When Fe2 S3 Se1 (space group Pm, No. 6) (absolute temperature 300 K) is calculated with r2SCAN, the median phonon MFP for thermal transport is 54 nm, the median group velocity of heat-carrying phonons is 3.9 km/s and the median phonon scattering time for heat-carrying modes is 13 ps.
When Ac2 O2 Se1 (space group P-3m1, No. 164) (absolute temperature 600 K) is calculated with r2SCAN, the median phonon MFP for thermal transport is 26 nm, the median group velocity of heat-carrying phonons is 2.1 km/s and the median phonon scattering time for heat-carrying modes is 12 ps.
When As1 In3 Se3 (space group Cm, No. 8) (absolute temperature 600 K) is calculated with r2SCAN+rVV10, the median phonon MFP for thermal transport is 8.8 nm, the median group velocity of heat-carrying phonons is 1.4 km/s and the median phonon scattering time for heat-carrying modes is 6.7 ps.
When Li1 O4 Si1 Y1 (space group P2_1/c, No. 14) (absolute temperature 600 K) is calculated with r2SCAN, the median phonon MFP for thermal transport is 17 nm, the median group velocity of heat-carrying phonons is 3.4 km/s and the median phonon scattering time for heat-carrying modes is 4.0 ps.
We ran r2SCAN+U on Al1 Mo1 O9 P2 (space group P4/ncc, No. 130) (absolute temperature 300 K) and found that its median phonon MFP for thermal transport is 3.7 nm, its median group velocity of heat-carrying phonons is 2.4 km/s and its median phonon scattering time for heat-carrying modes is 2.0 ps.
We ran r2SCAN+rVV10 on rock-salt CaTe (space group Fm-3m, No. 225) (absolute temperature 600 K) and found that its median phonon MFP for thermal transport is 22 nm, its median group velocity of heat-carrying phonons is 2.1 km/s and its median phonon scattering time for heat-carrying modes is 11 ps.
When Ag3VSeS3 (space group R3m) (at 300 K) is calculated with r2SCAN+rVV10, the median phonon MFP for thermal transport is 41 nm, the median group velocity of heat-carrying phonons is 1.7 km/s and the median phonon scattering time for heat-carrying modes is 22 ps.
We ran r2SCAN on Ge1 Sn3 (space group P-4m2, No. 115) (absolute temperature 600 K) and found that its median phonon MFP for thermal transport is 120 nm, its median group velocity of heat-carrying phonons is 2.0 km/s and its median phonon scattering time for heat-carrying modes is 55 ps.